DFT results

When ordered Ta0.5Nb0.5Pt in C2/m, monoclinic is calculated with LDA (remark: doubtful: it includes the strain energy of another functional's geometry), the mixing enthalpy with respect to Pmma NbPt and Pmma TaPt is -3.819 meV per atom.
We ran LDA on ordered Ta0.25Nb0.75Pt in Fmm2, orthorhombic (remark: doubtful: it includes the strain energy of another functional's geometry) and found that its mixing enthalpy with respect to Pmma NbPt and Pmma TaPt is -2.364 meV per atom.